With HISS, we obtain for a regular Si-Si bond with added Cl near the interface of SiO2 on Si(001) (model 2) (1.9 Å into the Si from interface 1) (remark: one site in one model; the defect moves or rebonds away from this site; its rebonding leaves an atom further out short of a bond; not checked against measurements) a passivation reaction energy (negative if exothermic) exchanging atoms with Cl2 molecules (Fermi level at mid-gap of Si) of -0.39 eV and a passivation reaction energy (negative if exothermic) from HCl, releasing 1/2 H2 (Fermi level at mid-gap of Si) of 0.62 eV.
Calculations on V_N with Cl added near the fully strained Al₀.₂₅Ga₀.₇₅N/GaN(0001) interface (1.6 Å inside GaN from interface 1, Al₀.₂₅Ga₀.₇₅N/GaN on the (0001) Ga face) with HISS (remark: one site in one model; not checked against measurements) yield a passivation reaction energy (negative if exothermic) exchanging atoms with Cl2 molecules (Fermi level at mid-gap of GaN) of -1.77 eV and a passivation reaction energy (negative if exothermic) from HCl, releasing 1/2 H2 (Fermi level at mid-gap of GaN) of -0.75 eV.
Calculations on a Ga dangling bond with As_3 back-bonding and an added Cl, near the Al₂O₃-on-In₀.₅Ga₀.₅As(110) interface (1.1 Å below interface 1 on the In₀.₅Ga₀.₅As side, top Al₂O₃/In₀.₅Ga₀.₅As(110) interface) with HISS (remark: one site in one model; the site was built around H, so may be tight; a lower structure may be missing; the passivant also bonds to other atoms; not checked against measurements) yield a passivation reaction energy (negative if exothermic) exchanging atoms with Cl2 molecules (Fermi level at mid-gap of In0.5Ga0.5As) of -1.79 eV and a passivation reaction energy (negative if exothermic) from HCl, releasing 1/2 H2 (Fermi level at mid-gap of In0.5Ga0.5As) of -0.77 eV.